Simulation summary

Sn3GeSe4 [Pm] (ε_biax = +0.5% in the (001) plane) was studied in HSE06@PBE, where its calculated minimum direct band gap equals 1.430 eV.